Within PET-OMAD-S (machine-learned potential), the InN4Sc2Y (100) surface (#119) (6.9 Å thick film) is found to have a surface energy γ of 1.05 J/m².
Within DFT (r2SCAN), the HP3-S2Si (110) surface (9.5 Å thick film) is found to have a surface energy γ of 0.67 J/m².
Within DFT (PBEsol), the ordered Mg0.25Zn0.75O (11-20) surface (#160) (8.1 Å thick film) is found to have a surface energy γ of 1.14 J/m².
the TaW3 (010) surface (#65) (4.5 Å thick film) was studied in vdW-DF-C09 (remark: doubtful: it includes the strain energy of another functional's geometry), where its surface energy γ equals 3.64 J/m².
the ordered ZnS0.5Se0.5 (10-10) surface (#186) (6.7 Å thick film) was studied in DFT-LDA (remark: doubtful: it includes the strain energy of another functional's geometry), where its surface energy γ equals 0.59 J/m².
Experimentally, Si3N4 (phase not stated) has a mean surface energy of 1.8 J/m² (powder, clean, not oxidised). The (0001) surface of β-Si3N4 (P63/m) (5.8 Å film) was studied in RPBE (remark: doubtful: it includes the strain energy of another functional's geometry), where its surface energy γ equals 2.54 J/m².
the cotunnite-type BaCl2 (001) surface (4.7 Å thick film) was studied in LAK (remark: doubtful: it includes the strain energy of another functional's geometry), where its surface energy γ equals 0.28 J/m².
the tetragonal HfO2 (100) surface (9.0 Å thick film) was studied in DFT (PBE), where its surface energy γ equals 1.41 J/m².
the CuSn4 (110) surface (#68) (5.6 Å thick film) was studied in DFT (r2SCAN) (remark: doubtful: it includes the strain energy of another functional's geometry), where its surface energy γ equals 0.33 J/m².
Within DFT (PBEsol), the (110) surface of LaSO (Cmce) (5.4 Å film) is found to have a surface energy γ of 0.96 J/m².
Within DFT (PBE), the ordered In0.5Ga0.5P0.5As0.5 (11-20) surface (#160) (4.1 Å thick film) is found to have a surface energy γ of 0.44 J/m².
Within DFT (PBE), the CaSe4Zn3 (010) surface (#38) (5.1 Å thick film) is found to have a surface energy γ of 0.96 J/m².
Within PET-MAD-S 1.6 (machine-learned potential), the φ-AgIn2 (101) surface (6.5 Å thick film) is found to have a surface energy γ of 0.58 J/m².
The (010) surface of FeB-type YNi (Pnma) (8.1 Å film) was studied in DFT (PBEsol), where its surface energy γ equals 1.44 J/m².
the BiRb3 (0001) surface (#194) (11.6 Å thick film) was studied in DFT (PBE), where its surface energy γ equals 0.15 J/m².
The (010) surface of Pt2GeSi (P21/m) (7.3 Å film) was studied in DFT (r2SCAN) (remark: doubtful: it includes the strain energy of another functional's geometry), where its surface energy γ equals 1.39 J/m².
Within rev-vdW-DF2, the ordered In0.5Ga0.5S (100) surface (#31) (5.7 Å thick film) (remark: doubtful: it includes the strain energy of another functional's geometry) is found to have a surface energy γ of 0.77 J/m².
the AgAlCo (110) surface (#107) (10.2 Å thick film) was studied in DFT (PBE) (remark: doubtful: it includes the strain energy of another functional's geometry), where its surface energy γ equals 1.57 J/m².
When Ni (Fm-3m) is measured, the mean surface energy is 2.28 J/m² (crystal-vapor). the fcc Ni (001) surface (3.5 Å thick film) was studied in DFT (PBE), where its surface energy γ equals 2.20 J/m².
the GeSi5W3 (010) surface (#42) (20.5 Å thick film) was studied in r2SCAN+SOC (remark: doubtful: it includes the strain energy of another functional's geometry), where its surface energy γ equals 2.43 J/m².
The (11-20) surface of TaNbN2 (P-6m2) (5.9 Å film) was studied in DFT-LDA (remark: doubtful: it includes the strain energy of another functional's geometry), where its surface energy γ equals 3.71 J/m².
Within Stillinger-Weber (force field), the Cd2S2SeZn (010) surface (#44) (18.2 Å thick film) is found to have a surface energy γ of 0.93 J/m².
Within DFT (PBEsol), the ordered Mg0.25Zn0.75S (11-20) surface (#156) (9.6 Å thick film) is found to have a surface energy γ of 0.49 J/m².
Within r2SCAN+D3(BJ)-ATM, the F6RbSb (11-20) surface (#148) (3.9 Å thick film) is found to have a surface energy γ of 0.18 J/m².